Simulation summary

a-Ga-Zn-O (cation ratio Ga:Zn = 2:1), O atom (neighbours Ga at 1.81 Å (which has 3 O), Zn at 1.92 Å (4 O), Zn at 1.95 Å (4 O); 2.14 Å from the defect) at an O vacancy (charge +1; the missing O was bonded to 2 Ga and 1 Zn; nearest metals Ga at 1.7 Å, Ga at 1.8 Å, Zn at 2.1 Å, Zn at 3.1 Å and Ga at 3.3 Å) / HSE06 on r²SCAN geometries (remark: not checked against measurements; a learned potential made the glass; this form is never the stable one in HSE06) / oxygen-17 isotropic hyperfine coupling (HFC): -63.8 MHz / oxygen-17 principal hyperfine parameter A of smallest magnitude: -47.3 MHz / ¹⁷O hyperfine coupling A_yy (intermediate-magnitude principal value): -48.1 MHz / largest-magnitude ¹⁷O A-tensor principal component: -96.1 MHz
a-InGaZnO (In:Ga:Zn = 4:1:1), O atom (neighbours In at 2.04 Å (which has 5 O), In at 2.13 Å (5 O), In at 2.30 Å (6 O); 3.77 Å from the defect) at an O vacancy holding one H (charge 0; as H on metal; the missing O was bonded to 3 In; nearest metals Ga at 2.0 Å, In at 2.3 Å, In at 2.3 Å, In at 2.6 Å and In at 3.7 Å) / HSE06 on r²SCAN geometries (remark: not checked against measurements; a learned potential made the glass; the structure isn't a minimum in HSE06; it may ionize in a larger cell; this form is never the stable one in HSE06) / oxygen-17 isotropic hyperfine coupling (HFC): -54.1 MHz / oxygen-17 principal hyperfine parameter A of smallest magnitude: -39.3 MHz / ¹⁷O hyperfine coupling A_yy (intermediate-magnitude principal value): -40.3 MHz / largest-magnitude ¹⁷O A-tensor principal component: -82.7 MHz